Relaxed structures from a DFT study of the aqueous cleavage of the Ge-Ge bond of GeH(GeH3)(OH)-GeH3 (a cluster model of germanium) by NH2O⁻; 3 further explicit waters

They can include metastable forms and fragments. Learned potentials proposed many of the starting structures.

The reactants' complex (3 Ge, 16 H, 1 N and 5 O atoms, charge -1, singlet), relaxed in B3LYP-D4 in a continuum of water:
25
pbc="F F F"
O -0.907 0.113 0.706
Ge 0.293 -1.189 0.935
Ge 0.177 -2.783 -0.92
Ge 2.545 -0.245 1.117
O -1.828 0.124 -1.687
N -0.799 0.664 -2.517
O -3.078 -0.1 2.152
O 0.843 2.632 -1.349
O -0.004 2.46 1.33
H 0.76 2.31 1.905
H -0.04 -1.941 2.259
H 0.599 -2.129 -2.256
H 1.125 -3.981 -0.677
H -1.249 -3.348 -1.106
H 2.615 0.867 2.191
H 3.007 0.371 -0.221
H 3.572 -1.334 1.507
H -0.323 -0.134 -2.953
H -1.291 1.139 -3.279
H -2.226 -0.026 1.611
H -2.866 0.308 3.003
H -1.449 0.149 -0.735
H 0.281 1.91 -1.739
H -0.359 1.526 1.122
H 0.602 2.636 -0.397

The products' complex (3 Ge, 16 H, 1 N and 5 O atoms, charge -1, singlet), relaxed in B3LYP-D4 in a continuum of water:
25
pbc="F F F"
O -1.677 0.107 1.756
Ge -0.073 -0.458 1.344
Ge -0.047 -2.144 -0.436
Ge 3.866 -0.553 -0.15
O 0.949 0.99 0.767
N 0.537 1.516 -0.501
O -3.494 -0.444 0.005
O -2.197 2.658 1.312
O -1.86 0.858 -1.88
H 2.999 -1.585 0.588
H 0.764 -0.818 2.599
H 0.619 -1.603 -1.715
H -1.48 -2.596 -0.785
H 0.744 -3.388 0.024
H 5.161 -1.232 -0.636
H 3.104 -0.002 -1.367
H 4.229 0.599 0.802
H 0.438 2.525 -0.352
H 1.348 1.405 -1.118
H -2.78 -0.273 0.718
H -3.422 -1.39 -0.193
H -1.968 1.691 1.482
H -2.263 2.72 0.348
H -1.034 1.024 -1.357
H -2.462 0.393 -1.256

An intermediate (3 Ge, 16 H, 1 N and 5 O atoms, charge -1, singlet), relaxed in B3LYP-D4 in a continuum of water:
25
pbc="F F F"
O 3.604 0.385 -0.111
Ge 1.656 0.248 0.11
Ge 1.137 0.735 -2.23
Ge 1.657 -2.083 0.851
O -0.495 0.343 0.434
N -0.892 0.416 1.796
O -1.767 -1.743 -0.618
O -3.538 1.121 1.421
O -2.024 2.083 -0.867
H 3.909 -0.218 -0.805
H 1.698 1.356 1.189
H 1.134 2.257 -2.503
H 2.226 0.117 -3.139
H -0.225 0.179 -2.696
H 2.829 -2.374 1.818
H 1.844 -3.017 -0.368
H 0.352 -2.517 1.558
H -0.307 1.134 2.245
H -0.625 -0.469 2.245
H -1.385 -2.511 -0.169
H -1.28 -0.962 -0.224
H -2.62 0.826 1.69
H -3.362 1.523 0.55
H -2.114 1.739 -1.768
H -1.41 1.433 -0.409

An intermediate (3 Ge, 16 H, 1 N and 5 O atoms, charge -1, singlet), relaxed in B3LYP-D4 in a continuum of water:
25
pbc="F F F"
O -0.652 -0.839 0.822
Ge -0.764 -1.034 -0.977
Ge 1.404 -1.464 -2.007
Ge 2.544 -1.204 1.844
O -1.488 0.549 -1.598
N -0.621 1.687 -1.46
O -3.779 1.275 -0.154
O -2.094 1.099 2.088
O 1.509 1.861 0.411
H 0.297 -0.821 1.132
H -1.959 -1.964 -1.235
H 2.299 -0.224 -1.882
H 1.154 -1.787 -3.493
H 2.049 -2.671 -1.31
H 2.563 -2.8 1.914
H 3.151 -0.988 3.308
H 3.945 -1.083 1.086
H -1.233 2.436 -1.121
H -0.364 1.951 -2.417
H -3.08 0.979 -0.775
H -3.309 1.265 0.709
H -2.46 0.698 2.89
H -1.553 0.383 1.667
H 0.78 1.717 -0.245
H 1.662 0.977 0.804

A reactant or product on its own (2 Ge, 7 H, 1 N and 2 O atoms, singlet), relaxed in B3LYP-D4 in a continuum of water:
12
pbc="F F F"
N -1.633 0.308 -1.059
O -1.527 0.865 0.268
Ge -0.054 0.186 1.128
O -0.523 -1.48 1.689
Ge 1.808 0.094 -0.441
H -1.751 1.119 -1.673
H -2.535 -0.179 -1.07
H -0.029 1.013 2.422
H -0.335 -2.152 1.016
H 3.13 0.162 0.345
H 1.739 -1.227 -1.225
H 1.709 1.291 -1.401
